Computed values

compound, case, method, longest intra-adsorbate Co-P bond length [Å], longest intra-adsorbate F-P bond length [Å], d(Co–H) in the adsorbate [Å]
CoH(PF3)4 adsorbed on Cl-precovered (5.4 nm⁻²) Si-terminated CoSi2(111), slab area 1.49 × 10⁻¹⁴ cm² per cell, rev-vdW-DF2, 2.07, 1.58, 1.50